First-principles data

1. adsorbed layer of OH on Si-terminated Mo5Si3(110), A = 1.01 nm²: RPBE//rev-vdW-DF2 (remark: not checked against measurements; the surface itself rearranges) integral formation energy per adsorbate at 19.9 nm⁻², H2O(g)/H2(g) references 0.07 eV
2. adsorbed layer of NH2 on Al-terminated RuAl(100), A = 1.07 nm²: r2SCAN+rVV10//rev-vdW-DF2 (remark: not checked against measurements) integral formation energy per adsorbate at 0.9 nm⁻², NH3(g)/H2(g) references -1.05 eV, integral formation energy per adsorbate at 3.7 nm⁻², NH3(g)/H2(g) references -0.99 eV, integral formation energy per adsorbate at 5.6 nm⁻², NH3(g)/H2(g) references -0.94 eV, integral formation energy per adsorbate at 7.4 nm⁻², NH3(g)/H2(g) references -0.89 eV, integral formation energy per adsorbate at 12.1 nm⁻², NH3(g)/H2(g) references -0.54 eV, integral formation energy per adsorbate at 14.9 nm⁻², NH3(g)/H2(g) references -0.16 eV
3. SiF adsorbed on W(110), A = 1.14 nm²: optB88-vdW//rev-vdW-DF2 coverage-dependent average formation energy per adsorbate, θ = 12.3 nm⁻², relative to HF, SiH4 and H2 in the gas phase -2.16 eV
4. F-covered NbSi2(10-12) surface with Si termination (atomic F adlayer), A = 1.53 nm²: optB88-vdW//rev-vdW-DF2 (remark: not checked against measurements; the surface itself rearranges; may be far too high, as forms that rebuild the surface were set aside) average formation energy per adsorbed species at 16.3 per square nanometre, relative to F2 in the gas phase -3.97 eV, average formation energy per adsorbed species at 17.6 per square nanometre, relative to F2 in the gas phase -3.96 eV, average formation energy per adsorbed species at 19.6 per square nanometre, relative to F2 in the gas phase -3.88 eV
5. HCOO adsorbed on Mo(110), A = 1.12 nm²: rev-vdW-DF2 (remark: at best metastable in rev-vdW-DF2; a forced packing, past saturation) coverage-dependent average formation energy per adsorbate, θ = 12.5 nm⁻², relative to H2O, CH4 and H2 in the gas phase 1.43 eV
6. adsorbed layer of C atoms on Ni(111), A = 0.85 nm²: r2SCAN+rVV10//rev-vdW-DF2 (remark: not checked against measurements) integral formation energy per adsorbate at 1.2 nm⁻², CH4(g)/H2(g) references 1.95 eV, integral formation energy per adsorbate at 4.7 nm⁻², CH4(g)/H2(g) references 1.93 eV
7. adlayer of TiCp on Si-terminated TiSi(210) (axes b < c < a), A = 1.95 nm²: RPBE//rev-vdW-DF2 (remark: not checked against measurements) ΔE_f per adsorbate at 0.5 nm^-2 vs. Ti(s), CH4(g), H2(g), mean 5.50 eV, ΔE_f per adsorbate at 1.0 nm^-2 vs. Ti(s), CH4(g), H2(g), mean 5.64 eV, ΔE_f per adsorbate at 1.5 nm^-2 vs. Ti(s), CH4(g), H2(g), mean 5.62 eV, ΔE_f per adsorbate at 2.1 nm^-2 vs. Ti(s), CH4(g), H2(g), mean 5.73 eV, ΔE_f per adsorbate at 2.6 nm^-2 vs. Ti(s), CH4(g), H2(g), mean 5.73 eV, ΔE_f per adsorbate at 3.1 nm^-2 vs. Ti(s), CH4(g), H2(g), mean 5.74 eV
8. CH adsorbed on Pt(111), A = 1.29 nm²: RPBE//rev-vdW-DF2 (remark: the surface itself rearranges) integral formation energy per adsorbate at 9.3 nm⁻², CH4(g)/H2(g) references 1.64 eV, integral formation energy per adsorbate at 11.7 nm⁻², CH4(g)/H2(g) references 1.82 eV, integral formation energy per adsorbate at 12.4 nm⁻², CH4(g)/H2(g) references 1.90 eV
9. an adlayer of atomic C on Si-terminated NiSi2(111), 1.15 nm² cell: optB88-vdW//rev-vdW-DF2 (remark: not checked against measurements; the surface itself rearranges; lies above a mixture of thinner and denser layers in rev-vdW-DF2; may be far too high, as forms that rebuild the surface were set aside) integral formation energy per adsorbate at 5.2 nm⁻², CH4(g)/H2(g) references 2.57 eV
10. adsorbed layer of CHC on Al-terminated Al3Ta(110), A = 1.4 nm²: optB88-vdW//rev-vdW-DF2 (remark: not checked against measurements; the surface itself rearranges) integral formation energy per adsorbate at 2.9 nm⁻², CH4(g)/H2(g) references 3.06 eV, integral formation energy per adsorbate at 4.3 nm⁻², CH4(g)/H2(g) references 3.03 eV, integral formation energy per adsorbate at 7.2 nm⁻², CH4(g)/H2(g) references 3.15 eV
11. atomic chlorine adsorbed as a layer on Ni/Si-terminated NiSi(111), A = 1.16 nm²: rev-vdW-DF2 (remark: not checked against measurements) average formation energy per adsorbed species at 0.9 per square nanometre, relative to Cl2 in the gas phase -2.42 eV, average formation energy per adsorbed species at 3.5 per square nanometre, relative to Cl2 in the gas phase -2.29 eV, average formation energy per adsorbed species at 5.2 per square nanometre, relative to Cl2 in the gas phase -2.16 eV, average formation energy per adsorbed species at 6.9 per square nanometre, relative to Cl2 in the gas phase -2.01 eV, average formation energy per adsorbed species at 8.6 per square nanometre, relative to Cl2 in the gas phase -1.85 eV, average formation energy per adsorbed species at 10.4 per square nanometre, relative to Cl2 in the gas phase -1.70 eV
12. NH adsorbed on Si/Ti-terminated Ti5Si3(0001), A = 1.44 nm²: optB88-vdW//rev-vdW-DF2 (remark: not checked against measurements; its magnetic state may differ from rev-vdW-DF2's; the program warned about an electronic state) integral formation energy per adsorbate at 2.8 nm⁻², NH3(g)/H2(g) references -1.67 eV
13. an adlayer of atomic H on Co/Si-terminated CoSi2(110), 1.21 nm² cell: optB88-vdW//rev-vdW-DF2 (remark: not checked against measurements) average formation energy per adsorbed species at 17.3 per square nanometre, relative to H2 in the gas phase -0.19 eV, average formation energy per adsorbed species at 19.8 per square nanometre, relative to H2 in the gas phase -0.11 eV
14. adsorbed layer of Si atoms on Cu(111), A = 0.9 nm²: rev-vdW-DF2 integral formation energy per adsorbate at 1.1 nm⁻², SiH4(g)/H2(g) references 0.33 eV, integral formation energy per adsorbate at 13.3 nm⁻², SiH4(g)/H2(g) references -0.36 eV, integral formation energy per adsorbate at 14.4 nm⁻², SiH4(g)/H2(g) references -0.36 eV
15. adsorbed layer of F atoms on Rh(111), A = 1.01 nm²: RPBE//rev-vdW-DF2 average formation energy per adsorbed species at 13.9 per square nanometre, relative to F2 in the gas phase -1.79 eV, average formation energy per adsorbed species at 15.9 per square nanometre, relative to F2 in the gas phase -1.61 eV
16. OH adsorbed on Al/Rh-terminated RhAl(110), A = 1.01 nm²: rev-vdW-DF2 (remark: not checked against measurements; lies above a mixture of thinner and denser layers in rev-vdW-DF2) integral formation energy per adsorbate at 5.9 nm⁻², H2O(g)/H2(g) references -0.70 eV, integral formation energy per adsorbate at 7.9 nm⁻², H2O(g)/H2(g) references -0.71 eV